Calculated properties

With HSEsol, we obtain for the (Lu(Hf) + Nb(Hf)) complex in m-HfO2 (lowest-energy configuration for each charge state) (remark: the supercell may bias an open shell's anisotropy; not checked against measurements) a lowest principal value of the defect elastic dipole, q = -1, Fermi energy at the valence-band maximum (expansion positive) of 2.9 eV, a median eigenvalue of P_ij for q = -1 and E_F = E_v (positive = lattice expansion) of 3.7 eV and a largest principal value of the elastic dipole tensor in charge state -1 with the Fermi level at the VBM (positive for lattice expansion) of 8.4 eV. Calculations on the (Mg(C) + Va(C)) complex in diamond (C) (lowest-energy configuration for each charge state) with DD-r2SCAN (remark: the spin is unsure) yield an algebraically smallest eigenvalue of P_ij, the elastic dipole tensor, in the 0 charge state (positive if the crystal expands) of 11.5 eV, a middle principal value of the elastic dipole tensor P_ij at q = 0 (positive = expands the crystal) of 21.1 eV and a maximum eigenvalue of the elastic dipole tensor P_ij for q = 0 (positive = expansive) of 21.1 eV. Calculations on Ag(i) in rutile GeO2 (most stable configuration on the diffusion path) with r2SCAN meta-GGA (remark: a rival form or path lies close; not checked against measurements) yield a lowest principal value of the defect elastic dipole, q = +1, Fermi energy at the valence-band maximum (expansion positive) of 18.2 eV, a median eigenvalue of P_ij for q = +1 and E_F = E_v (positive = lattice expansion) of 34.3 eV and a largest principal value of the elastic dipole tensor in charge state +1 with the Fermi level at the VBM (positive for lattice expansion) of 34.3 eV. With r2SCAN meta-GGA, we obtain for the (Sc(Si) + H(i)) complex in 4H-SiC (lowest-energy configuration for each charge state) (remark: not checked against measurements) a lowest principal value of the defect elastic dipole, q = -2, Fermi energy at the valence-band maximum (expansion positive) of 16.1 eV, a median eigenvalue of P_ij for q = -2 and E_F = E_v (positive = lattice expansion) of 16.9 eV and a largest principal value of the elastic dipole tensor in charge state -2 with the Fermi level at the VBM (positive for lattice expansion) of 20.1 eV.